Calculated properties

Within r²SCAN, CaCu5V2O12 in C2 (remark: the magnetic order is undecided) is found to have a net magnetization of 0.03 μB per atom.
rhombohedral TlMgAs in R-3m, no. 166 was studied in rev-vdW-DF2, where its net magnetization equals 0.00 μB per atom.
Within r²SCAN+rVV10, rhombohedral In17GdSiSe8S9 in R3m, no. 160 (remark: the magnetic order is undecided) is found to have a net magnetization of 0.19 μB per atom.
triclinic Zn12CuTlS14 in P1, no. 1 was studied in r²SCANh, where its net magnetization equals 0.00 μB per atom.
Within r²SCAN, tetragonal BaSO4 in I41/amd, no. 141 is found to have a net magnetization of 0.00 μB per atom.
rhombohedral Mo2Ti6Sc2NaN11 in R-3m, no. 166 was studied in r²SCAN, where its net magnetization equals 0.00 μB per atom.
Within r²SCAN, monoclinic Mo3La2O12 in C2/c, no. 15 is found to have a net magnetization of 0.00 μB per atom.
tetragonal Ga2AuCuS4 in I-4, no. 82 was studied in r²SCAN, where its net magnetization equals 0.00 μB per atom.
triclinic SnGa3MgP5 in P1, no. 1 was studied in r²SCAN, where its net magnetization equals 0.00 μB per atom.
Within r²SCAN, Er3Rh2Ge2Si in Cmcm (remark: 4f moments left out) is found to have a net magnetization of 0.00 μB per atom.
tetragonal CuPt8W in I4/mmm, no. 139 was studied in r²SCAN, where its net magnetization equals 0.00 μB per atom.
Within PBEsol, cubic V26HfC27 in Fm-3m, no. 225 is found to have a net magnetization of 0.00 μB per atom.